First-principles data

crystal  system  method  remark  Hf 4f7/2 BE shift from the substrate signal [eV]  Hf 4f7/2 initial-state shift vs. the substrate line [eV]  final-state term of ΔEB(Hf 4f7/2) relative to the substrate peak [eV]
F-terminated amorphous HfO₂ (6.7 F nm⁻²)  surface Hf atom (bonded to 3 O and 3 F, and to Cl of the adsorbate; 2.7 Å below the adsorbate-free surface's top heavy atom) beside reacted Si2Cl6 (split into Cl5FSi2 (with F from the slab, on Hf) and Cl (on Hf)), coverage 0.84 per nm²  r2SCAN ΔSCF on r2SCAN+rVV10 geometries  its lab check passed, but had no case like this; one small patch, and a learned potential made the glass; the surface is metastable, as it has a lower form; other products may be lower; less sure for a transition metal in a compound  0.86  0.74  0.12